DFT results

formula & case & theory & remark & result \\
\hline
amorphous SiO2 surface with OH at an areal density of 4.1 nm⁻² & C atom (in C7H8OSi; bonded to 3 H and O) of the adsorbed product of the step O-H* + O-SiPh(OMe)2* → (O)2SiPh(OMe)* + MeOH (earlier: SiPh(OMe)3 binds at O-H and loses OMe as MeOH), adsorption density 0.69 nm⁻² & PBEsol ΔSCF on r²SCAN+rVV10 geometries & its lab check passed, but had no case like this; one small patch, and a learned potential made the glass; the surface is metastable, as it has a lower form; the product may have lower forms & C 1s binding energy (referenced to the vacuum level of the adsorbate-free surface, calibrated to one measured line) 292.21 eV \\
amorphous InGaZnO4 & O atom (bonded to 1 In, 1 Ga and 1 Zn; 3.49 Å from the defect) at an O vacancy holding one H (charge +1; as H on metal; the missing O was bonded to 1 Ga and 2 Zn; nearest metals Zn at 1.8 Å, Zn at 2.6 Å, Ga at 3.5 Å, Zn at 3.6 Å and Zn at 3.6 Å) & HSE06 on r²SCAN geometries & such values missed their lab check; a learned potential made the glass; includes a lasting rearrangement of the glass & NQCC C_Q for ¹⁷O 5.28 MHz \\